Computed values

r²SCAN+rVV10 predicts that MoCr4In in F-43m, No. 216 has a heat of formation of 0.31 eV per atom.
LDA gives Pt4Cd3Al in I4/mmm, No. 139 a heat of formation of -0.49 eV per atom.
SevenNet-l3i5 (machine-learned potential) gives BaTi2AlO6 in Cm, No. 8 a heat of formation of -2.81 eV per atom.
r²SCAN gives Ba3Pd2Cd2 in Immm, No. 71 a heat of formation of -0.46 eV per atom.